DFT results

Within r2SCAN+D4, LiAl(CN2)2 [Pnnm] is found to have a volumetric mass density of 2.44 g/cc and a decomposition energy (negative if stable) of 15 meV/atom. Ba2IrNbO6 [P4/mmm] was studied in r²SCAN, where its volumetric mass density equals 8.11 g/cc, its decomposition energy (negative if stable) equals 57 meV/atom and its cohesive energy equals 6.04 eV atom⁻¹. Within r2SCAN+rVV10, K2BaCl4 [I4/mmm, No. 139] is found to have a volumetric mass density of 2.93 g/cc, a decomposition energy (negative if stable) of 52 meV/atom and a cohesive energy of 3.89 eV atom⁻¹. CsNbS3 [Cmc21, No. 36] was studied in r2SCAN+rVV10, where its volumetric mass density equals 3.78 g/cc, its decomposition energy (negative if stable) equals -13 meV/atom and its cohesive energy equals 4.69 eV atom⁻¹. As measured, LiBeP (anti-PbFCl type, P4/nmm) has a density of 1.98 g/cm³. LiBeP [R-3m, No. 166] was studied in r2SCAN+rVV10, where its volumetric mass density equals 1.95 g/cc, its decomposition energy (negative if stable) equals 45 meV/atom and its cohesive energy equals 3.64 eV atom⁻¹. LiMgNb3O9 [Cc, No. 9] was studied in r²SCAN, where its volumetric mass density equals 4.64 g/cc and its cohesive energy equals 6.31 eV atom⁻¹. Within r²SCAN, BaBC3N3(CN) [C2/m, No. 12] is found to have a volumetric mass density of 2.46 g/cc, a decomposition energy (negative if stable) of 540 meV/atom and a cohesive energy of 5.90 eV atom⁻¹. Within GGA-PBEsol, Sr2Hf(CN2)4 [Pmna, No. 53] is found to have a volumetric mass density of 3.52 g/cc. RhAu3Sn4 [P-3m1, No. 164] was studied in r2SCAN+rVV10, where its volumetric mass density equals 11.34 g/cc, its decomposition energy (negative if stable) equals 3 meV/atom, its cohesive energy equals 4.13 eV atom⁻¹ and its total DOS at the Fermi energy equals 0.30 per eV per atom. Within r²SCAN, Li2BaTe2 [I4/mmm, No. 139] is found to have a volumetric mass density of 4.70 g/cc, a decomposition energy (negative if stable) of 39 meV/atom and a cohesive energy of 3.47 eV atom⁻¹. LiInSnTe4 [I-4, No. 82] was studied in r2SCAN+rVV10, where its volumetric mass density equals 5.20 g/cc and its cohesive energy equals 3.03 eV atom⁻¹. Within r2SCAN+rVV10, YP8I3 [P-1, No. 2] is found to have a volumetric mass density of 3.43 g/cc, a decomposition energy (negative if stable) of 37 meV/atom and a cohesive energy of 3.59 eV atom⁻¹. Within r2SCAN+rVV10, Y4C2I5 [C2/m, No. 12] is found to have a volumetric mass density of 5.39 g/cc, a decomposition energy (negative if stable) of 22 meV/atom, a cohesive energy of 4.90 eV atom⁻¹ and a total DOS at the Fermi energy of 0.16 per eV per atom. Within r2SCAN+rVV10, Sr2ZnAs2 [Ibam, No. 72] is found to have a volumetric mass density of 4.88 g/cc and a cohesive energy of 3.50 eV atom⁻¹. Within r2SCAN+rVV10, KNaBi2 [P21/c, No. 14] is found to have a volumetric mass density of 5.66 g/cc, a decomposition energy (negative if stable) of 19 meV/atom, a cohesive energy of 2.20 eV atom⁻¹ and a total DOS at the Fermi energy of 0.02 per eV per atom. When Th2Al (I4/mcm) is measured, the density is 9.63 g/cm³ (CuAl2 type (C16), calculated from measured cell, X-ray). Th2Al [I4/mcm, No. 140] was studied in r2SCAN+rVV10, where its volumetric mass density equals 9.76 g/cc, its decomposition energy (negative if stable) equals -1 meV/atom, its cohesive energy equals 5.73 eV atom⁻¹ and its total DOS at the Fermi energy equals 0.97 per eV per atom. Within r²SCAN, Li3IrAl2 [P-3m1, No. 164] is found to have a volumetric mass density of 5.12 g/cc, a decomposition energy (negative if stable) of 40 meV/atom, a cohesive energy of 3.65 eV atom⁻¹ and a total DOS at the Fermi energy of 0.43 per eV per atom. Within r²SCAN, Li2NiGe3 [P63/mmc, No. 194] is found to have a volumetric mass density of 5.24 g/cc, a decomposition energy (negative if stable) of 48 meV/atom, a cohesive energy of 3.48 eV atom⁻¹ and a total DOS at the Fermi energy of 0.19 per eV per atom. Ni3RhH4 [Pm-3m] was studied in r²SCAN, where its volumetric mass density equals 8.67 g/cc, its cohesive energy equals 3.58 eV atom⁻¹ and its total DOS at the Fermi energy equals 0.61 per eV per atom. Within r²SCAN, Na2CdO2 [I4/mmm, No. 139] is found to have a volumetric mass density of 4.18 g/cc, a decomposition energy (negative if stable) of 75 meV/atom and a cohesive energy of 3.06 eV atom⁻¹. Nb2CN [I41/amd] was studied in r²SCAN, where its volumetric mass density equals 7.97 g/cc, its decomposition energy (negative if stable) equals 90 meV/atom, its cohesive energy equals 7.22 eV atom⁻¹ and its total DOS at the Fermi energy equals 0.43 per eV per atom. Ta2Nb3 [Fmmm, No. 69] was studied in r²SCAN, where its volumetric mass density equals 11.79 g/cc, its decomposition energy (negative if stable) equals -1 meV/atom, its cohesive energy equals 7.04 eV atom⁻¹ and its total DOS at the Fermi energy equals 1.34 per eV per atom. Within r²SCAN, MgTcP [P4/nmm, No. 129] is found to have a volumetric mass density of 5.26 g/cc, a decomposition energy (negative if stable) of 85 meV/atom, a cohesive energy of 4.33 eV atom⁻¹ and a total DOS at the Fermi energy of 0.46 per eV per atom. Within GGA-PBEsol, BaPd2Al2 [P4/nmm] is found to have a volumetric mass density of 6.47 g/cc and a total DOS at the Fermi energy of 0.58 per eV per atom. Ca2Sn2S3I2 [P-3m1, No. 164] was studied in rev-vdW-DF2, where its volumetric mass density equals 4.28 g/cc and its decomposition energy (negative if stable) equals 69 meV/atom. Within r2SCAN+D4, ZrV2O6F2 [C2/m] is found to have a volumetric mass density of 3.20 g/cc. As measured, SnS (orthorhombic, Pnma) has a density of 5.22 g/cm³ (298 K). Within r²SCAN, SnS [P63/mmc, No. 194] is found to have a volumetric mass density of 5.01 g/cc, a decomposition energy (negative if stable) of 178 meV/atom and a total DOS at the Fermi energy of 0.13 per eV per atom. MgInGaTe4 [I-4, No. 82] was studied in r2SCAN+rVV10, where its volumetric mass density equals 5.13 g/cc, its decomposition energy (negative if stable) equals 9 meV/atom and its cohesive energy equals 3.08 eV atom⁻¹. CsNaTe [P4/nmm] was studied in rev-vdW-DF2, where its volumetric mass density equals 3.95 g/cc and its decomposition energy (negative if stable) equals -48 meV/atom. Within r²SCAN, YCoO3 [Pnma, No. 62] is found to have a volumetric mass density of 6.37 g/cc and a decomposition energy (negative if stable) of -9 meV/atom. Within GGA-PBEsol, GaAl [I4/mmm] is found to have a volumetric mass density of 4.67 g/cc and a total DOS at the Fermi energy of 0.36 per eV per atom. Within r²SCAN, Be2AlB2 [P-3m1, No. 164] is found to have a volumetric mass density of 2.36 g/cc, a decomposition energy (negative if stable) of 427 meV/atom, a cohesive energy of 4.37 eV atom⁻¹ and a total DOS at the Fermi energy of 0.28 per eV per atom.